When B5 Pd2 Pt12 in C2/m, monoclinic is calculated with r2SCAN, the N_4d(EF) of Pd in states/(eV·Pd atom) is 0.58, the N_5d(EF) of Pt in states/(eV·Pt atom) is 0.54 and the N_2p(EF) of B in states/(eV·B atom) is 0.16.

When Au6 Si2 Sr1 in P4/mmm, tetragonal is calculated with r2SCAN, the N_4d(EF) of Sr in states/(eV·Sr atom) is 0.25, the N_5d(EF) of Au in states/(eV·Au atom) is 0.078 and the N_3p(EF) of Si in states/(eV·Si atom) is 0.29.

When Au1 Ca1 Ga2 Rh1 in P4/nmm, tetragonal is calculated with r2SCAN, the N_3d(EF) of Ca in states/(eV·Ca atom) is 0.37, the N_4d(EF) of Rh in states/(eV·Rh atom) is 0.49, the N_5d(EF) of Au in states/(eV·Au atom) is 0.11, the N_4s(EF) of Ga in states/(eV·Ga atom) is 0.074 and the N_4p(EF) of Ga in states/(eV·Ga atom) is 0.49.

When C18 Mn13 Tb10 in I-43m, cubic is calculated with r2SCAN, the N_5d(EF) of Tb in states/(eV·Tb atom) is 0.071, the N_3d(EF) of Mn in states/(eV·Mn atom) is 0.18 and the N_2p(EF) of C in states/(eV·C atom) is 0.042.

When Cu4 Y1 Zn8 in I4/mmm, tetragonal is calculated with r2SCAN, the N_4d(EF) of Y in states/(eV·Y atom) is 1.42, the N_3d(EF) of Cu in states/(eV·Cu atom) is 0.13 and the N_3d(EF) of Zn in states/(eV·Zn atom) is 0.009.

We ran r2SCAN on Ca2 Cu1 N1 in Cmcm, orthorhombic and found that its N_3d(EF) of Ca in states/(eV·Ca atom) is 0.075, its N_3d(EF) of Cu in states/(eV·Cu atom) is 0.027 and its N_2p(EF) of N in states/(eV·N atom) is 0.059.

When Ag3 Mg2 Zr1 in P4/mmm, tetragonal is calculated with r2SCAN, the N_4d(EF) of Zr in states/(eV·Zr atom) is 1.15 and the N_4d(EF) of Ag in states/(eV·Ag atom) is 0.047.

We ran r2SCAN on Ti5PdPt4 in P4/mmm and found that its N_3d(EF) of Ti in states/(eV·Ti atom) is 0.87, its N_4d(EF) of Pd in states/(eV·Pd atom) is 0.21 and its N_5d(EF) of Pt in states/(eV·Pt atom) is 0.22.

When Ag1 Ga2 Ir2 Mn1 Ti2 in P-4m2, tetragonal is calculated with r2SCAN, the N_3d(EF) of Ti in states/(eV·Ti atom) is 0.80, the N_3d(EF) of Mn in states/(eV·Mn atom) is 0.59, the N_5d(EF) of Ir in states/(eV·Ir atom) is 0.38, the N_4d(EF) of Ag in states/(eV·Ag atom) is 0.14, the N_4s(EF) of Ga in states/(eV·Ga atom) is 0.022 and the N_4p(EF) of Ga in states/(eV·Ga atom) is 0.31.

When Ag3 Br2 Ce1 Cl6 in C2/m, monoclinic is calculated with r2SCAN+rVV10, the N_4d(EF) of Ag in states/(eV·Ag atom) is 0.80, the N_5d(EF) of Ce in states/(eV·Ce atom) is 0.076, the N_4f(EF) of Ce in states/(eV·Ce atom) is 0.45, the N_4p(EF) of Br in states/(eV·Br atom) is 1.29 and the N_3p(EF) of Cl in states/(eV·Cl atom) is 0.20.

When La2In3Bi3 in Pmmm is calculated with r2SCAN+rVV10, the N_5d(EF) of La in states/(eV·La atom) is 0.43, the N_4f(EF) of La in states/(eV·La atom) is 0.16, the N_5s(EF) of In in states/(eV·In atom) is 0.062, the N_5p(EF) of In in states/(eV·In atom) is 0.30, the N_6s(EF) of Bi in states/(eV·Bi atom) is 0.040 and the N_6p(EF) of Bi in states/(eV·Bi atom) is 0.35.

When Ba2 P1 Pd8 in Amm2, orthorhombic is calculated with r2SCAN, the N_5d(EF) of Ba in states/(eV·Ba atom) is 0.16, the N_4d(EF) of Pd in states/(eV·Pd atom) is 0.42 and the N_3p(EF) of P in states/(eV·P atom) is 0.38.